{"compound": "TiB", "space_group": "Pnma", "method": "SG4", "calculated band gap [eV]": 0.00, "expt.": "band gap 0 eV (a metal, no gap)"}
{"compound": "AsFCl2", "space_group": "Cm", "system": "at 3 GPa", "method": "rVV10", "volume [Å³/atom]": 21.3}
{"compound": "AgIn2Ga", "space_group": "Cm, No. 8", "system": "in the AgIn2Sn lattice", "method": "optB88-vdW", "density of states within about 0.2 eV of the Fermi level [states/eV per atom]": 0.408, "mean Fermi velocity [10⁵ m/s]": 9.554}
{"compound": "Ag2Ga2Te3S", "space_group": "C2, No. 5", "method": "AM05", "remark": "doubtful: it includes the strain energy of another functional's geometry", "formation energy [eV/atom]": -0.28}
{"compound": "WFe2ScN", "space_group": "P4/mmm, No. 123", "method": "optB88-vdW", "density of states within about 0.4 eV of the Fermi level [states/eV per atom]": 0.837, "largest spin moment on one atom [μB]": 1.727}
{"compound": "Fr2CuBr5", "space_group": "P4/mmm, No. 123", "method": "PBEsol", "remark": "without LO-TO splitting", "highest zone-center phonon [cm-1]": 228}
{"compound": "Mg2Cd2Se2TeS", "space_group": "P1, No. 1", "method": "r²SCAN+D4", "mean electronic relative permittivity": 5.276, "long-wavelength refractive index (mean over directions)": 2.297}
{"compound": "BaAgBiTe3", "space_group": "P2_1/m, No. 11", "method": "PBEsol", "electron effective mass [m_e]": 0.21}
{"compound": "B2 PdCu", "system": "-1.5% (111) biaxial strain, out-of-plane dimension fixed", "method": "HISS", "remark": "without LO-TO splitting", "highest zone-center phonon [cm-1]": 229}
{"compound": "3R-molybdenum(IV) selenide", "system": "(0001) in-plane biaxial strain of +1.2%", "method": "rev-vdW-DF2", "energy relative to the unstrained cell [meV/atom]": 3.586, "mean in-plane stress, positive in tension [GPa]": 2.409}
{"compound": "dicobalt boride", "space_group": "I4/mcm, No. 140", "method": "HSE06", "magnetic moment [μB/atom]": 0.97, "expt.": "saturation moment per atom 0.507 μB (printed per 3d atom)"}
{"compound": "SnH", "space_group": "P-3m1, No. 164", "method": "TASK", "calculated band gap [eV]": 0.67}
{"compound": "SrGa5", "space_group": "P6/mmm, No. 191", "method": "PBEsol", "resistivity at 300 K [μΩ cm]": 24.7}
{"compound": "AsS2", "space_group": "C2/m, No. 12", "method": "PET-OMat-S+D3(BJ) (machine-learned potential)", "volume [Å³/atom]": 20.3}
{"compound": "Li2TlGaS4", "space_group": "I-4, No. 82", "method": "LDA", "hole mass (harmonic mean over directions) [m_e]": 0.722}
{"compound": "MgHfRuPt", "space_group": "F-43m, No. 216", "method": "LDA", "formation energy [eV/atom]": -0.76}
{"compound": "Cs2PbF6", "space_group": "P-3m1, No. 164", "system": "at 6 GPa", "method": "PBEsol", "static dielectric constant": 6.1}
{"compound": "Ti2Hg", "space_group": "I4/mmm, No. 139", "method": "PET-OMAD-S (machine-learned potential)", "formation energy [eV/atom]": -0.16}
{"compound": "FeTaSe3", "space_group": "P2_1/m, No. 11", "method": "r²SCAN+D3(BJ)", "remark": "not the ground state", "mean distance from Se to its 3 nearest neighbours [Å]": 2.534}
{"compound": "CsTlO2", "space_group": "R-3m", "system": "-1.5% biaxial strain in the (0001) plane", "method": "r2SCAN", "lowest optical phonon at the zone centre (negative if imaginary) [cm⁻¹]": 52.16, "mean electronic relative permittivity": 5.025, "long-wavelength refractive index (mean over directions)": 2.242}
{"compound": "V4CrFe", "space_group": "P4/mmm, No. 123", "method": "LDA (VWN)", "density of states within about 0.2 eV of the Fermi level [states/eV per atom]": 0.698}
{"compound": "Rb2PdSeS", "space_group": "C2/m", "method": "PBE0", "calculated band gap [eV]": 2.77}
{"compound": "LiSe", "space_group": "P-1, No. 2", "method": "r2SCAN", "volume [Å³/atom]": 21.1}
{"compound": "Sr2AgAuO4", "space_group": "C2/m, No. 12", "system": "(100) in-plane biaxial strain of +0.5%", "method": "PBEsol", "remark": "without LO-TO splitting", "highest zone-center phonon [cm-1]": 555}
{"compound": "CsRb3K2As2", "space_group": "P3m1, No. 156", "system": "at 3 GPa", "method": "HISS", "calculated band gap [eV]": 0.99}
{"compound": "Ti4SbN2S", "space_group": "P-6m2, No. 187", "method": "r2SCAN", "resistivity at 300 K [μΩ cm]": 32.9}
{"compound": "Sr2TiAlO6", "space_group": "Fm-3m", "method": "TM", "formation energy [eV/atom]": -3.06}
{"compound": "TaNbCuAl3", "space_group": "R3m, No. 160", "system": "-1% strain applied along the [1-100] axis", "method": "PET-MAD-S 1.6 (machine-learned potential)", "energy relative to the unstrained cell [meV/atom]": 1.227, "uniaxial stress, positive in tension [GPa]": -2.727}
{"compound": "RbHgScF6", "space_group": "P312", "system": "+2.4% uniaxial strain along [11-20]", "method": "PBEsol", "static dielectric constant": 8.1}
{"compound": "TaNbPd", "space_group": "P4/nmm, No. 129", "method": "HSE06", "calculated band gap [eV]": 0.00}
{"compound": "NaInTe2", "space_group": "C2, No. 5", "method": "r2SCAN", "electron effective mass [m_e]": 0.14}
{"compound": "AlB2-type manganese diboride", "system": "under +1.12% shear between [0001] and [11-20]", "method": "PBEsol+DMFT", "calculated band gap [eV]": 0.00, "expt.": "unstrained MnB2 (P6/mmm): band gap 0 eV (a metal, no gap)"}